First-principles data

compound	space group	system	functional	remark	result	measured
W (110), bare	-	(cyclopentadienyl)tris(dimethylamido)hafnium adsorbed on a full inhibitor layer of butanethiol (bound by BuSH → C4H9* + S* + ½ H2; 2.7 per nm²), A = 1.48 nm² per cell	optB88-vdW//r²SCAN+rVV10	not checked against measurements	molecular adsorption energy (negative if bound) -1.14 eV	-
low-density amorphous structure of InGaZnO4 at 5.53 grams per cubic centimetre	-	In atom (neighbours O at 2.11, 2.12, 2.17, 2.21 and 2.31 Å; H at 1.91 Å; nearest metal Ga at 3.27 Å; 1.92 Å from the defect) at interstitial H (charge -1; as H on metal; nearest metals In at 1.9 Å, In at 2.0 Å, Zn at 2.2 Å, Ga at 3.2 Å and Zn at 3.3 Å)	r²SCAN ΔSCF	not checked against measurements; a learned potential made the glass; usually not the lowest form at this charge; without the cell's charged background, about 0.2 eV higher per unit of positive charge	core-level In 3d binding-energy shift (relative to its element's mean in the defect-free film) -0.36 eV	-
solution-phase reaction H3PO4 + Si(OH)3(OSiF3) → SiF3(OP(O)(OH)2) + Si(OH)4 (solvent: water)	-	1 molar in pure water, molecules treated as undissociated, explicit solvent omitted	r²SCAN-D4/SMD//B3LYP-D4	checked against only a few measurements	Gibbs energy of reaction at 25 °C 23.9 kJ/mol	-
hexagonal molybdenum monocarbide (MoC)	No. 187	vacancy-mediated Co diffusion, on the C sublattice, in a pair with one C vacancy	r2SCAN	not checked against measurements	solute-vacancy binding energy (positive if they attract) 0.74 eV	-
bare Co(0001) vs. a-SiO2 (4.1 OH/nm²)	-	initial uptake of HfCl4 after the inhibitor ethanol (100 Pa; a layer with a one-molecule gap in each cell wherever it stays), partial pressure of the precursor: 10 Pa	transition-state theory on rev-vdW-DF2//r²SCAN+rVV10 (no better than guessing on published processes)	this method missed its lab check on sticking probabilities; first steps on ideal surfaces, not a film's selectivity; one patch of a glass that a learned potential made; the limits are for a further step that takes 1 s or no time; the slab has a lower form; this approach missed its lab check on selectivity; uptake on Co(0001) is rough	lower limit of log10 of the uptake rate on Co(0001) over that on SiO2 (150 °C) -6.9; lower limit of log10 of the uptake rate on Co(0001) over that on SiO2 (350 °C) -5.6; upper limit of log10 of the uptake rate on Co(0001) over that on SiO2 (150 °C) -5.8; upper limit of log10 of the uptake rate on Co(0001) over that on SiO2 (350 °C) -3.9	-
a-In–Ga–Zn–O with cation ratio In:Ga:Zn = 1:3:6	-	Ga atom (with a share of the trapped electrons; neighbours O at 1.82, 1.87 and 1.93 Å; nearest metal Ga at 2.34 Å; 4.9 Å from the defect) at interstitial H (charge -1; as a hydroxyl; nearest metals Ga at 2.4 Å, Zn at 2.5 Å, Zn at 2.6 Å, Zn at 2.7 Å and Ga at 2.9 Å)	r²SCAN ΔSCF	not checked against measurements; a learned potential made the glass; metals trap two of the electrons, and in HSE06 such forms are almost never as stable as charge +1; includes a lasting rearrangement of the glass; without the cell's charged background, about 0.2 eV higher per unit of positive charge	core-level Ga 2p binding-energy shift (relative to its element's mean in the defect-free film) -0.48 eV	-
alpha-quartz silica	-	Si-site Cd (CdSi), net spin moment: 4 μB for charge +2, 3 μB for charge +1, metastable defect configuration for charge +1	HSE06	the same atoms are lower as another defect; the spin is unsure	mass-weighted displacement ΔQ between the charge states (+2/+1) 3.67 amu^½ Å; largest displacement of an atom between the charge states (+2/+1) 0.27 Å	-
one scandium atom on free-standing graphene with a double vacancy whose 4 edge atoms are replaced by nitrogen	-	at the transition state for crossing the sheet	r²SCAN+rVV10	-	distance from the sheet's mid-plane 0.13 Å; Bader charge of Sc 2.00 e; Hirshfeld moment of Sc 0.00 μB; net spin moment 0 μB; shortest Sc-N distance 1.98 Å; shortest Sc-C distance 2.53 Å	-
gas-phase reaction SiH2(NHtBu)2 → Si(NHtBu)2 + H2	-	-	PBE0-D3(BJ)	-	reaction enthalpy at 298 K 133.2 kJ/mol; reaction entropy at 298 K and 1 bar 116 J/(mol K)	-
SiI2(a) → SiI(a) + I(a) on Si-terminated C54-TiSi2(111) with 17.6 atoms/nm² of predeposited Si	-	in-plane cell area 1.36 nm²	harmonic transition-state theory on RPBE//rev-vdW-DF2	the surface itself rearranges; the layer rearranges into a lower form than its reference; the layer has a lower arrangement that the search missed; the search may have missed a lower arrangement of the layer	log10 of the forward rate constant in s⁻¹ (200 °C) 5.5; log10 of the forward rate constant in s⁻¹ (300 °C) 6.8; log10 of the forward rate constant in s⁻¹ (400 °C) 7.7; log10 of the backward rate constant in s⁻¹ (300 °C, per site at unit coverages) 4.7	-
the reaction CH3CH2C(O)CHCCHCH* + O* → CH3CH2C(O)CHCCHC* + OH* on Ir(211)	-	-	RPBE//rev-vdW-DF2	not checked against measurements	reaction energy (each species adsorbed separately) -0.01 eV	-
silicon (Si)	-	substitutional Re dopant (ReSi), most stable configuration of each charge state	HSE06	-	transition level above valence band (0/-1) 0.46 eV; pressure coefficient of the transition level's height above the valence band (0/-1) -8 meV/GPa; pressure coefficient of the transition level's depth below the conduction band (0/-1) -10 meV/GPa	Si (Fd-3m): defect level below the conduction band 0.07 eV (single crystal, for Re, acceptor, DLTS)
adsorbed BBB on the Si-terminated (011) facet of PtSi (axes chosen so that b < a < c)	-	-	optB88-vdW//rev-vdW-DF2	the same calculation in rev-vdW-DF2 missed its lab check	formation energy (against BH3(g) and H2(g)) -0.35 eV	-
amorphous Si3N4 with 4.3 NH2 and 4.3 NH per nm²	-	inhibitor layer of butanethiol (bound by BuSH + NH2* → C4H9S* + NH3), 1.16 nm² cell	HSE06-D3(BJ)//r²SCAN+rVV10	r2SCAN+rVV10 missed its lab check on layers' densities and losses; one patch of a glass that a learned potential made; the slab has a lower form; this layer may not form	reaction energy per added molecule (from 0 to 0.9 per nm²) -0.52 eV; reaction energy per added molecule (from 0.9 to 1.7 per nm²) -0.53 eV; reaction energy per added molecule (from 1.7 to 2.6 per nm²) -0.56 eV; reaction energy per added molecule (from 2.6 to 3.4 per nm²) -0.08 eV	-
antipolar Pbca phase of ZrO2 with 6.25% of the cations replaced by Ga, another 6.25% by Sc and 3.12% of the O atoms removed for charge compensation	-	0 GPa, Zr28Ga2Sc2O62 quasirandom supercell, single configuration	HSE06 on r²SCAN+rVV10 geometries	not checked against measurements; the polar phase is strongly distorted	highest filled level relative to the polar Pca21 phase's (aligned at the anions) -0.01 eV; lowest empty level relative to the polar Pca21 phase's (aligned at the anions) -0.11 eV	-
plasma-free ALD of Rh metal on Rh(111) with Rh(CH2CHCH2)(CO)2 and cyclohexa-1,3-diene	-	doses: 10 Pa for 2 s then 100 Pa for 10 s, with 5 s purges, chd: 1,3-cyclohexadiene	a mean-field microkinetic model on rev-vdW-DF2 (worse than guessing on published processes)	this model missed its lab check; the model has no sink for the precursor's carbon, so any that stays limits growth; rests on which adsorbates are assumed to crowd each other; the precursor may go on decomposing, so the real window may end far lower; the film may be impure; by-products leave only because the model's crowding weakens their binding	lowest temperature of the ALD window (scanned from 50 to 400 °C) 100 °C	-